Calculated properties

Compound & Case & Theory & Remark & Energy of the initial structure minus the summed energies of a lone neutral dangling bond, a gas-phase H2 molecule and a hole at the In0.5Ga0.5As VB maximum [eV] & Transition-state energy relative to an isolated neutral dangling bond, gas-phase H2 and a hole at the valence-band maximum of In0.5Ga0.5As [eV] & Product-state energy referenced to the neutral dangling bond alone, gaseous H2 and a hole at the valence band edge of In0.5Ga0.5As [eV] \\
\hline
a Ga dangling bond (backed by two As and one O) near the interface of Al2O3 on cation-terminated In0.5Ga0.5As(001) & 0.5 Å into the In0.5Ga0.5As from interface 1, the upper cation-terminated (001) face of In0.5Ga0.5As against Al2O3, total charge +1, reaction: Ga-H + H on an anion → bare Ga + H2 & r²SCAN & one path at one site in one model; not checked against measurements & -1.05 & -0.40 & -0.61 \\